MgNbCo$_2$ intermetallic, (110) film, about 9 Å thick, with Rh for the outermost Co by GGA-PBEsol → near-Fermi-level density of states (DOS, window half-width ≈ 0.2 eV) 0.743 states/eV per atom
tetragonal TaFe$_4$Al$_3$ intermetallic (P4/mmm, no. 123), (110)-oriented surface, 6.2 Å film by HSE06 → work function Φ 4.68 eV
trigonal MnPbTeO$_6$ (11-20) surface (P312, no. 149), 5.1 Å film by r²SCAN (remark: not the ground state) → surface energy 1.09 J/m^2
tetragonal strontium cobalt nitride SrCo$_2$N$_2$ (100) surface (I4/mcm, no. 140), 9.0 Å film by r2SCAN+rVV10 → surface energy 2.32 J/m^2